Calculated properties

Calculations on H absorbed interstitially just beneath the NiSi(010) surface with Ni/Si termination (lattice axes b < a < c, H coverage 10.4 nm⁻² (6 atoms per cell), most weakly bound adatom in its most stable site between 2.15 and 4.3 Å deep, other adatoms remaining on the surface) with rev-vdW-DF2 yield a ν_min(H) (lowest of 3 modes, fixed host) of 614 1/cm, a frequency ν of the second stiffest of the three localized H modes with the host held fixed of 675 1/cm and a frozen-host frequency of the hardest of the three vibrational modes of the hydrogen atom of 1066 1/cm.

With rev-vdW-DF2, we obtain for the transition state for diffusion of H into the stepped Rh(211) surface (9.9 at./nm² of adsorbed H (7 per simulation cell), path linking the weakest-bound atom's most stable surface and subsurface (to 2.15 Å depth) sites, others as surface spectators) (remark: the saddle leads to a state with another adatom moved) a frequency ν of the softer of the two H vibrations perpendicular to the diffusion path, host held fixed of 1527 1/cm and a H vib. freq. (fixed host, higher of 2 modes ⊥ to path) of 1617 1/cm.